hydroxylated m-ZrO₂(-111) at a bridging OH coverage of 4.5 nm⁻², surface Zr atom (bonded to 6 O, and to Br of the adsorbate; 1.5 Å below the adsorbate-free surface's top heavy atom; one of 2 alike) beside intact adsorbed HfBr4, adsorbate coverage of 0.75 per nm² by r2SCAN on r2SCAN+rVV10 geometries (remark: a bond of the surface opens) => Bader charge of Zr (ground state) 2.62 e, Bader charge of Zr (with the core hole, counting its charge) 2.65 e, range of the initial-state Zr 3d5/2 shifts over the like atoms (highest less lowest) 0.07 eV